crystal, space group, case, method, optical dielectric constant (AMSET input)
ZnBe4S5, Imm2, "temperature: 300, bands: hse06, carriers: holes, doping: 19", perturbation theory (r²SCAN), 5.1
InTiSbO₆, P4₂nm, "temperature: 300, bands: hse06, carriers: holes, doping: 19", perturbation theory (r²SCAN), 4.9
NbCl₄ (niobium chloride), C2/m, -, perturbation theory (r²SCAN), 4.3
ordered LiRhSe₁.₅S₀.₅, P3m1, "temperature: 300, bands: hse06, carriers: holes, doping: 19", perturbation theory (r²SCAN), 14.1